Calculated properties

- (10$\bar{1}$0)-oriented HfMo$_{2}$N$_{3}$ surface (P6$_{3}$22, hexagonal), 13.0 Å film: r2SCAN+SOC electronic DOS in a window of about ±0.2 eV centered on the Fermi energy 0.348 states/eV per atom
- La$_{2}$Cu$_{3}$MnGe$_{4}$ (P$\bar{4}$m2, tetragonal), neutral La vacancy ($\mathrm{V_{La}}$), 30-atom cell, from the pure elements: BEEF-vdW (remark: doubtful: it includes the strain energy of another functional's geometry) ΔE$_{f}$ 4.12 eV
- CaSn2S5 (P-1), (110) surface, 7.7 Å film: HSE calculated band gap 1.65 eV
- (110)-oriented Zr$_{2}$Ti$_{2}$CrN$_{5}$ surface (I4/mmm, tetragonal), 8.7 Å film: r²SCAN specific surface energy 1.27 J/m^2
- Sr$_{3}$IrO$_{6}$ (P2$_{1}$/c, monoclinic): r2SCAN+D3(BJ)-ATM (remark: not the ground state) largest atomic spin magnetic moment 1.393 μB
- NbMo$_{2}$Se$_{2}$Te$_{4}$ (P3m1, trigonal), substitutional Sb on the Te site ($\mathrm{Sb_{Te}}$) (site 3 of 4), 1 in 16: mBEEF (remark: doubtful: the cells may differ in a second way, such as a distortion that only some of them made, so their differences needn't come from the stated change) electronic DOS in a window of about ±0.4 eV centered on the Fermi energy 0.528 states/eV per atom
- Mg$_{3}$ZnAl$_{3}$Ge$_{2}$ (P$\bar{6}$2m, hexagonal): PET-OMat-S (machine-learned potential) V/N 18.4 Å³ per atom
- NbAuAl (P$\bar{6}$m2, hexagonal), substitutional Zn on the Al site ($\mathrm{Zn_{Al}}$), 1 in 12: HSE electronic DOS in a window of about ±0.4 eV centered on the Fermi energy 0.424 states/eV per atom
- GaB$_{3}$N$_{3}$P (P3m1, trigonal): r²SCAN cell parameter a 2.892 Å, cell parameter along the c axis 9.629 Å
- Mg2IrInO6 (R3), Ru substituting for Ir, 1 in 4: r2SCAN+rVV10 (remark: not the ground state) total spin moment per cell 9 μB, largest atomic spin magnetic moment 1.766 μB
- potassium hexafluoropalladate(IV) (K$_{2}$PdF$_{6}$) (P$\bar{3}$m1, trigonal), neutral Pd self-interstitial ($\mathrm{Pd_{i}}$), 27-atom cell, from the pure elements: r²SCAN ΔE$_{f}$ 1.99 eV
- MgPb2Sn2Se5 (Imm2), neutral Se-on-Pb antisite (site 2 of 2), 30-atom cell: rVV10 calculated widest gap in the density of states around E$_{F}$ 0.315 eV, calculated energy gap between occupied and unoccupied states 0.315 eV
- MgZr3 (Pmmn), neutral Mg vacancy, 32-atom cell, Mg-rich: PET-MAD-S 1.6 (machine-learned potential) ΔE$_{f}$ 1.87 eV
- AsS$_{2}$ (P2$_{1}$, monoclinic), substitutional Ge on the S site ($\mathrm{Ge_{S}}$) (site 1 of 8), 1 in 16: PET-OMat-S+D3(BJ) (machine-learned potential) substitution energy 1.65 eV
- SrCaAg$_{2}$As$_{2}$ (P$\bar{3}$m1, trigonal), neutral Ag antisite on the As site ($\mathrm{Ag_{As}}$), 24-atom cell, from the pure elements: GGA-PBEsol (remark: doubtful) ΔE$_{f}$ 2.12 eV
- SrPd$_{2}$SnP (Fmm2, orthorhombic): optB88-vdW electronic DOS in a window of about ±0.4 eV centered on the Fermi energy 0.449 states/eV per atom
- (100)-oriented YZnNiGe$_{2}$ surface (I$\bar{4}$m2, tetragonal), 4.0 Å film: LDA work function Φ 4.30 eV
- Sr2Pt4Ga3Sn (P-4m2), neutral Sn interstitial, 30-atom cell: r2SCAN+D3(BJ) (remark: doubtful: a label or description may not fit the structure that was computed) electronic DOS in a window of about ±0.4 eV centered on the Fermi energy 0.406 states/eV per atom
- YScPd$_{4}$Sn$_{2}$ (R$\bar{3}$m, rhombohedral), substitutional Sb on the Sn site ($\mathrm{Sb_{Sn}}$), 1 in 8: HSE electronic DOS in a window of about ±0.4 eV centered on the Fermi energy 0.360 states/eV per atom
- Ir$_{2}$In$_{5}$ (C2/c, monoclinic): r²SCAN V/N 20.7 Å³ per atom
- (110)-oriented CuSbTe surface (Pnma, orthorhombic), 8.2 Å film: HSEsol (remark: doubtful: it includes the strain energy of another functional's geometry) specific surface energy 0.52 J/m^2
- Ti$_{3}$Cu$_{2}$ (I4/mmm, tetragonal): r²SCAN ΔH$_{f}$ -0.08 eV/atom
- Zr$_{4}$CO (Pnc2, orthorhombic), neutral Zr vacancy ($\mathrm{V_{Zr}}$) (next to 2 C and 1 O), 24-atom cell, from the pure elements: r2SCAN+SOC (remark: doubtful: it includes the strain energy of another functional's geometry) ΔE$_{f}$ 3.96 eV
- ZrMn$_{6}$AlIn$_{4}$Sn (P$\bar{6}$m2, hexagonal): BEEF-vdW (remark: doubtful: it includes the strain energy of another functional's geometry) ΔH$_{f}$ 0.05 eV/atom
- Sc$_{3}$Al$_{3}$N$_{2}$O$_{6}$ (C2/m, monoclinic): HSE calculated widest gap in the density of states around E$_{F}$ 4.310 eV, calculated energy gap between occupied and unoccupied states 4.310 eV
- (10$\bar{1}$1)-oriented In$_{3}$Se$_{2}$ surface (R$\bar{3}$m, rhombohedral), 10.5 Å film: HSE12 electronic DOS in a window of about ±0.2 eV centered on the Fermi energy 0.170 states/eV per atom
- Tl$_{3}$In$_{2}$I$_{5}$ (C2/m, monoclinic): MS-B86bl calculated lowest direct band-gap energy E$_{dir}$ 2.033 eV
- ZnBi2O4 (C2/m), (010) surface, 8.5 Å film: BEEF-vdW ionization potential 5.43 eV
- (010)-oriented LuYO$_{4}$ surface (Cm, monoclinic), 7.3 Å film: HSE specific surface energy 1.40 J/m^2
- Os$_{2}$AlInO$_{8}$ (P$\bar{1}$, triclinic): MACE-MPA-0 (machine-learned potential) V/N 11.1 Å³ per atom
- Y$_{2}$SiS (I4$_{1}$/amd, tetragonal): TM electronic DOS in a window of about ±0.4 eV centered on the Fermi energy 0.244 states/eV per atom
- Sr$_{4}$Cu$_{4}$BiSb$_{3}$ (Imm2, orthorhombic): PET-OMat-S (machine-learned potential) G$_{H}$ 30.26 GPa, VRH-averaged elastic modulus E 74.08 GPa, frequency of the highest optical mode at Γ in the computed cell 179.9 cm⁻¹, energy of mixing ΔE$_{mix}$ (reference states: SrCuBi and SrCuSb, both in space group P63/mmc) 2.787 meV/atom, Hill-averaged Poisson ratio 0.224, polycrystalline longitudinal sound velocity 3.743 km s⁻¹